Calculated properties

[SCAN+rVV10] anti-CdI2-type tantalum hemicarbide, Sc on the Ta site, site fraction 1/18: electronic DOS in a window of about ±0.4 eV centered on the Fermi energy = 0.314 states/eV per atom
[PBEsol] Ni4PtFeMn4, slab model of the (110) surface, thickness: approx. 9 Å, indexing: ordered cell, substitution: Co for outermost Mn: mean distance to the closest neighbouring atom = 2.412 Å, thickness t measured between outermost atomic centres = 7.851 Å, first-neighbor distance from a substitutional site to the film's host atoms = 2.332 Å
[r2SCAN+rVV10] orthorhombic MnCrO4 in Cmcm, Fe on the Cr site, site fraction 1/6 (remark: not the ground state): total spin magnetic moment of the cell = 32 μ_B, largest local spin magnetic moment μ_spin = 3.647 μ_B
[EAM (force field)] rhombohedral AlCu2Ni in R3m (remark: doubtful: it relaxed to a cell whose proportions differ from the given one's by over 8%): arithmetic mean of the Voigt and Reuss shear moduli = 27.06 GPa, E_VRH = 72.70 GPa, C11 = 122.2 GPa, C12 = 56.80 GPa, C13 = 45.62 GPa, C33 = 158.4 GPa
[HSE06+BSE] NaScP2O7 in C2: binding energy of the lowest zero-momentum exciton = 1.535 eV, lowest bright exciton energy = 5.554 eV, n at 589 nm including e–h interaction = 1.759
[PBEsol] hexagonal lanthana in P-3m1, vanadium on the La site, site fraction 1/18: lattice parameter a = 3.874 Å, c = 6.099 Å, mean dopant–neighbour distance over the 7 closest atoms = 2.527 Å, relative change in volume per atom = -0.700 %
[r2SCAN] monoclinic SnAg2Te3 in Cc, S on the Te site (site 3 of 3), site fraction 1/18: lattice parameter a = 7.779 Å, lattice constant b = 13.69 Å, c = 7.836 Å, mean dopant–neighbour distance over the 4 closest atoms = 2.518 Å, relative change in volume per atom = -1.726 %
[BEEF-vdW] tetragonal CuAgLaGe2 in I-4m2: electronic DOS in a window of about ±0.4 eV centered on the Fermi energy = 0.291 states/eV per atom